## tetragonal HfCrFe2 (P4/mmm, tetragonal), Zr_{Hf}, 12.5% Zr
DFT (PBEsol) results
lattice constant a: 2.802 Å
lattice constant c: 6.466 Å
mean distance from the doped site to its 12 nearest neighbours: 2.784 Å
change in volume per atom: 0.173 %

## Föppl-structure lithium peroxide, S_{O}, 1 in 16
DFT (PBE) results
lattice constant a: 3.234 Å
lattice constant c: 7.834 Å
mean distance from the doped site to its nearest neighbour: 1.738 Å
change in volume per atom: 6.921 %

## orthorhombic ordered WGe0.5Si1.5(010) surface (Amm2, orthorhombic), 4.6 Å film
r2SCAN meta-GGA results
surface energy: 2.17 J/m²

## SnZnSeTe (R3m), (11-20) surface, 6.1 Å film
DFT (PBE) results
ionization potential: 4.76 eV

## orthorhombic ordered Mg0.5CdZn0.5SO (Amm2, orthorhombic), neutral Va_{Cd}, 32-atom cell, from the pure elements
PW91 results
remark: doubtful: it includes the strain energy of another functional's geometry
defect formation energy: 4.74 eV

## AlGa2N3 (Fmm2)
rVV10 results
remark: doubtful: it relaxed to a cell whose proportions differ from the given one's by over 8%
volume: 13.8 Å³ per atom

## In5GaTeSe5, freestanding sheet
SCAN results
remark: doubtful: it includes the strain energy of another functional's geometry
energy of formation: -0.56 eV per atom

## cubic Cr3Ga (Pm-3n, cubic)
DFT (PBE) results
density of states within about 0.4 eV of the Fermi level: 0.650 states/eV per atom